Computed values

At the r2SCAN+rVV10 level, a (31-2)-oriented KPb4Se5 surface [C2/m, monoclinic] shows an electron work function of 4.77 eV.
According to DFT (r2SCAN), a (111)-oriented Dy2Rh3Si5 surface [C2/c, monoclinic] has an electron work function of 4.13 eV.
According to DFT (r2SCAN), a (110)-oriented Ca2Pd6Sb surface [Fm-3m, cubic] has an electron work function of 4.08 eV.
At the DFT-PBEsol level, the (211) surface of V6GeSi [Pm-3] shows an electron work function of 4.12 eV.